Calculated properties

Q: What does r2SCAN meta-GGA give for Zn at the Σ13 (510)[001] symmetric tilt grain boundary in bcc Mo (substituting for Mo, 3.95 solute atoms per nm²) (remark: the solute changed the boundary's structure)?
A: The smallest distance between an zinc atom and any molybdenum atom is 2.57 Å, the closest Zn-Zn approach is 3.15 Å, the QTAIM (Bader) atomic charge of the Zn solute is -0.47 e and the segregation-induced normal expansion of the grain boundary, relative to the undecorated boundary is -0.20 Å.